Calculated properties

monoclinic Re2S3Se (Pm) (at the lattice parameters of W2S3Se) was studied in PBE+D3(BJ), where its mean distance to the closest neighbouring atom equals 2.414 Å and its average distance from the Re site to its 6 nearest neighbors equals 2.445 Å. Ti2NbAl9 (C2/m) was studied in PBE, where its average volume per atom equals 16.0 Å3/atom.